With r2SCAN, we obtain for a S-on-O substitution in HfZrO4 (Pc, monoclinic) (on the O sublattice with 2 Hf and 1 Zr neighbours, average bond length 2.11 Å, total magnetization 0 μB for q = +2 and 1 μB for q = +1, in a metastable structure at q = +1) (remark: one charge is never the lowest (negative U); one vibration describes it poorly; such values missed their lab check) a SHR in charge state +2, from the geometry of charge state +1 of 33, an effective phonon energy ħΩ in charge state +2, along the +2/+1 configuration coordinate of 54 meV, a SHR in charge state +1, from the geometry of charge state +2 of 99 and an effective phonon energy ħΩ in charge state +1, along the +2/+1 configuration coordinate of 26 meV.